Simulation summary

Ga3BAsSb2P in Pm by r2SCAN -> ⟨d⟩ from the B site to its 4 NNs 2.220 Å